{"formula": "bare monoclinic HfO2(-111)", "case": "F atom (bonded to W, and to Hf of the surface; one of 2 alike) of intact adsorbed WF6, coverage 0.76 per nm²", "xc": "r2SCAN ΔSCF on r2SCAN+rVV10 geometries", "remark": "not checked against measurements; at best metastable, as a reacted form is lower", "F 1s core-level shift with respect to W-bound F in gaseous WF6 [eV]": -3.14, "F 1s BE shift, initial-state part (reference: F bonded to W in gas-phase WF6) [eV]": -1.90, "final-state term of ΔBE(F 1s) vs. gas-phase WF6 (reference F bonded to W) [eV]": -1.24}
{"formula": "SiH2(NHtBu)2 adsorbed on bare cubic TaN(100), distorted", "case": "molecular adsorption, coverage 0.65 nm⁻²", "xc": "r2SCAN+rVV10", "remark": "the thin slab distorts; the surface is metastable, as it has a lower form", "deformation energy of the surface [eV]": 0.40, "adsorbate deformation energy [eV]": 2.69, "interaction energy (E_int) of the distorted fragments, adsorbate and surface [eV]": -6.13, "dispersion component of the adsorption energy from the nonlocal correlation functional [eV]": -1.05}
{"formula": "Hf4NiP", "sg": "P4/mcc, tetragonal", "case": "r²SCAN geometry", "xc": "r²SCAN", "areal ballistic conductance for transport normal to the (001) plane [×10¹⁵ S/m²]": 0.505, "areal ballistic conductance for transport normal to the (100) plane [×10¹⁵ S/m²]": 0.353, "areal ballistic conductance for transport normal to the (110) plane [×10¹⁵ S/m²]": 0.360, "areal ballistic conductance for transport normal to the (101) plane [×10¹⁵ S/m²]": 0.463, "areal ballistic conductance for transport normal to the (111) plane [×10¹⁵ S/m²]": 0.441}
{"formula": "gas-phase ion-pair dissociation e⁻ + TaCl5(OH2) → TaCl4(OH2)⁺ + Cl⁻ + e⁻", "xc": "PBE0-D3(BJ)//ωB97X-D3(BJ)", "remark": "not checked against measurements", "thermochemical threshold at 0 K [eV]": 6.93}
{"formula": "a-InGaZnO (In:Ga:Zn = 1:2:1)", "case": "O atom (bonded to 2 Ga and 1 Zn; 3.14 Å from the defect) at an O vacancy (charge 0; the missing O was bonded to 3 Ga; nearest metals Ga at 1.5 Å, Ga at 1.7 Å, Ga at 2.6 Å, Ga at 3.4 Å and Zn at 3.4 Å)", "xc": "HSE06 on r2SCAN geometries", "remark": "such values missed their lab check; a learned potential made the glass", "¹⁷O quadrupolar coupling constant C_Q [MHz]": -4.87}
{"formula": "a-SiO2 with 4.1 OH/nm²", "case": "reaction O-H* + O-AlMeCl* → (O)2AlCl* + CH4 (later ligand exchange; following O-H* + AlMe2Cl → O-AlMeCl* + CH4; the grafted Al is bonded to one O and one OH of the surface), 1.45 nm² slab cell", "xc": "transition-state theory on ωB97M-V//r2SCAN+rVV10 with a CCSD(T) cluster correction", "remark": "r2SCAN+rVV10 missed its lab check on barriers; one patch of a glass that a learned potential made", "log10 k (k in s⁻¹) at 100 °C": -5.6, "log10 k (k in s⁻¹) at 200 °C": -1.6, "log10 k (k in s⁻¹) at 300 °C": 0.9, "log10 k (k in s⁻¹) at 400 °C": 2.7}
{"formula": "gas-phase ion-pair dissociation e⁻ + GeH2Br2 → GeH2Br⁺ + Br⁻ + e⁻", "xc": "CCSD(T)//ωB97X-D3(BJ)", "remark": "not checked against measurements", "thermochemical threshold at 0 K [eV]": 8.02}
{"formula": "5-atom Ni nucleus on an Ag(111) substrate", "case": "most stable cluster geometry obtained, surface reaction not included", "xc": "RPBE", "remark": "the same calculation in r2SCAN+rVV10 missed its lab check", "energy per atom to break the cluster up completely into isolated adatoms on the surface [eV]": 0.84, "dissociation energy for loss of one atom as an isolated adatom [eV]": 1.21, "E/atom above the bulk metal [eV]": 1.24, "average binding energy per atom of the supported cluster, free-atom reference (positive = bound) [eV]": 2.89, "splitting energy into 3-atom + 2-atom adsorbed clusters [eV]": 1.62}
{"formula": "amorphous Al2O3 with 7.2 OH per nm²", "case": "reaction SiMe2(NMe2)2 → SiMe2(NMe2)* + NMe2* (SiMe2(NMe2)2 = bis(dimethylamino)dimethylsilane), 1.11 nm² cell", "xc": "r2SCAN+rVV10", "remark": "not checked against measurements; a product has no bond to the surface, and might desorb; one patch of a glass that a learned potential made; other bonds change too; the slab has a lower form", "reaction energy to the adsorbed products relative to the separated reactants (annealed surface) [eV]": -1.44}
{"formula": "a Si dangling bond (backed by two C and one N) near the interface of nitrided SiO2 on 4H-SiC(11-20)", "case": "0.6 Å into the 4H-SiC from interface 2, total charge -1, reaction: Si-H → bare Si + H in a nearby bond", "xc": "HISS", "remark": "one path at one site in one model; the bonds that change differ from those named; the same calculation in HSE06 missed its lab check", "energy of the transition state relative to the neutral passivated site alone and an electron at the conduction edge of 4H-SiC [eV]": 3.20, "energy of the final state relative to the neutral passivated site alone and an electron at the conduction edge of 4H-SiC [eV]": 2.87}
{"formula": "SiCl/Rh(111)", "case": "simulation cell of 1.01 nm² in the surface plane", "xc": "rev-vdW-DF2", "remark": "at best metastable in rev-vdW-DF2; may be far too high, as forms that rebuild the surface were set aside", "work function at an adsorbate density of 10.9 nm⁻² [eV]": 5.26, "average net Bader charge on each adsorbate at 10.9 nm^-2 [e]": 0.65}
{"formula": "gaseous Si(CF3)Cl⁻", "case": "doublet, anion of: chloro(trifluoromethyl)silicon", "xc": "ωB97X-D3(BJ)", "d(Si–C) [Å]": 1.993, "d(Si–Cl) [Å]": 2.197, "C–Si–Cl angle [degrees]": 94}
{"formula": "clean RuAl(110) slab", "case": "F atom (bonded to Ti) of intact adsorbed TiF4, adsorbed at an areal density of 1.00/nm²", "xc": "PBEsol ΔSCF on r2SCAN+rVV10 geometries", "remark": "its lab check passed, but had no case like this", "F 1s core-level binding energy relative to E_F (calibrated against one experimental peak) [eV]": 683.99}
{"formula": "4H-silicon carbide", "case": "oxygen–nitrogen complex (OC–NC), 4H polytype, charge 0, spin 1/2, on the hexagonal site of C and the quasi-cubic site of C, about Cs symmetry, nucleus: C with 4 Si at 1.87 Å, 1.87 Å from the atom with the most spin, mean of 2 alike", "xc": "r2SCAN on HSE06 geometries", "remark": "this charge is never the stable one", "site spin magnetisation (Voronoi-cell integration) [electrons]": 0.036}
{"formula": "OH/H-terminated Si(100)-(2×1) (one of each per dimer, all OH on the same side of the dimer row)", "case": "MoO2Cl2 adsorbed on a full inhibitor layer of (dimethylamino)trimethylsilane (bound by SiMe3(NMe2) + H* → SiC3H9* + C2H7N; 3.4 per nm²), less one molecule per cell,, lateral cell area: 1.18 nm²", "xc": "HSE06-D3(BJ)//r2SCAN+rVV10", "remark": "not checked against measurements", "non-dissociative adsorption energy (negative if bound) [eV]": -0.93}
{"formula": "amorphous Hf2Si2O5N2", "case": "reaction Hf-O + HF → Hf-F + H-O of one molecule with one Hf-O bond, at one 2.23 Å bond picked as typical, with the attacked Hf bonded to 3 O and 2 N, and the leaving O to 1 Si and 2 Hf at angles of 117° and 129° to the bond", "xc": "r2SCAN+rVV10", "remark": "a learned potential made the glass", "theoretical band gap E_g at Γ of the pristine host (no molecule present) [eV]": 3.14}